ωB97M-V/SMD//B3LYP-D4 with no outer waters predicts that aqueous-phase [Rh(C2H8N2)(H2O)4]3+ (octahedral, singlet, ligand bound by 2 amine N; ligand, in any protonation state: ethylenediamine) has an intrinsic atomic orbital charge on Rh of 1.31 e, an intrinsic atomic orbital charge on the ethylenediamine ligand of 0.81 e, a mean intrinsic atomic orbital charge per water ligand of 0.22 e and an intrinsic atomic orbital charge on the most positive H of 0.454 e.